First-principles data

We ran DFT (r2SCAN) on Cd3O5Pr (space group R-3m) and found that its density is 6.61 g/cm³ and its states at Fermi level is 0.372 per eV per atom.
We ran DFT (r2SCAN) on the Cd2Hg (111) surface (space group I4/mmm) and found that its surface energy is 0.50 J/m².
We ran DFT (r2SCAN) on Ba2LuO5 (space group P1) and found that its volume is 17.0 Å³ per atom.
When Co13Pt3 (space group R3m) is calculated with DFT (r2SCAN), the energy of formation is -0.05 eV per atom.
We ran PBEsol+DMFT at 600 K with a fixed double counting on manganese disilicide (space group P4/mmm) (double counting: fixed, bands: pbesol, kelvin: 600) and found that its magnetic ions' share of the states at the poorer edge of the gap by DMFT, taken as 0 if there is no gap or a wide band sets it is 0.00 % and its mean lasting moment of the Mn atoms by DMFT is 0.47 μB.
We ran DFT (r2SCAN) on Sc4Si3 (space group C2/c) and found that its theoretical band gap is 0.00 eV.
When Li3MoO5 (space group R-3m) is calculated with GW (G0W0@r²SCAN), the theoretical band gap is 5.43 eV.
When copper metasilicate (space group P-1) is calculated with r²SCAN+U (remark: the magnetic order is undecided), the net moment is 0.00 μB per atom.
When AuHf4Os3 (space group Im-3m) is calculated with DFT (r2SCAN), the net moment is 0.00 μB per atom.
We ran r²SCAN+rVV10 on Ti2PN (space group R-3m) and found that its volume is 12.2 Å³ per atom.
When OVZr3 (space group Pm-3m) is calculated with DFT (r2SCAN), the energy of formation is -1.06 eV per atom.
When B1 thorium monoarsenide is calculated with r²SCAN+rVV10, the energy of formation is -1.60 eV per atom.
When BCu3O6 (space group Pnma) is calculated with DFT (r2SCAN), the energy of formation is -1.03 eV per atom.
We ran DFT (LDA) on Mn3Pd (space group P-4m2) and found that its gain of a non-collinear order over the lowest collinear one is 36.2 meV per magnetic atom, its gain of a non-collinear order with the crystal held is 36.2 meV per magnetic atom, its gain of a non-coplanar order over the lowest flat or collinear one is 0.0 meV per magnetic atom, its gain of the lowest order found, collinear or not, over the try's own is 43.4 meV per magnetic atom, its angle between the nearest spins that lie on no one line is 120 ° and its net moment per magnetic atom with spins free to turn is 0.00 μB.
When La4Mn8GeSi3C4 (space group Pmm2) is calculated with DFT (r2SCAN), the net moment is 0.00 μB per atom.
When B7Ir2Os5 (space group P-6m2) is calculated with DFT (r2SCAN), the volume is 10.4 Å³ per atom.
When the (010) surface of LaFeGeSi (space group Cmcm) is calculated with DFT (r2SCAN), the surface energy is 1.36 J/m².
We ran DFT (r2SCAN) on copper manganese arsenide (space group P4/nmm) and found that its density is 6.50 g/cm³ and its cohesive energy is 3.54 eV/atom.
When GaInS (space group P31m) is calculated with r²SCAN+rVV10, the energy of formation is -0.33 eV per atom.
When CGa8 (space group C2/m) is calculated with DFT (r2SCAN), the density is 5.72 g/cm³, the energy above competing phases is 39 meV/atom, the cohesive energy is 3.33 eV/atom and the states at Fermi level is 0.17 per eV per atom.
We ran hybrid DFT (HSE06) on As2Hg (space group P41212) and found that its theoretical least direct gap is 0.70 eV, its theoretical band gap with spin-orbit coupling is 0.68 eV, its density is 7.08 g/cm³ and its energy above competing phases is 2 meV/atom.
We ran DFT (r2SCAN) on CoCr2Ga (space group P2/m) and found that its theoretical band gap is 0.00 eV.
We ran r²SCAN+rVV10 on GeSe6Y2Zr (space group P21/m) (non-spin-polarized) and found that its energy of formation is -1.55 eV per atom.
When Hf3N (space group P2/m) is calculated with DFT (r2SCAN), the energy of formation is -0.95 eV per atom.